Computed values

Compound & Case & Theory & Remark & Core-level C 1s binding-energy shift (relative to C bonded to H, N and C in gaseous pyridine) [eV] \\
\hline
amorphous SiO2 with 4.1 F per nm² & C atom (bonded to H, N and C; one of 2 alike) of intact adsorbed pyridine, coverage 0.69 per nm² & PBEsol ΔSCF on r2SCAN+rVV10 geometries & not checked against measurements; one small patch, and a learned potential made the glass; the surface is metastable, as it has a lower form & 0.81 \\